DFT results

formula & symmetry & method & magnetic moment per atom [Bohr magnetons per atom] \\
\hline
LiBiSe$_{2}$ & #166 & r²SCAN & 0.00 \\
vacancy-ordered double perovskite caesium hafnium chloride & - & r2SCAN+rVV10 & 0.00 \\
chalcopyrite copper thiogallate & - & r²SCAN & 0.00 \\
YInSe$_{2}$ & #166 & r2SCAN+rVV10 & 0.00 \\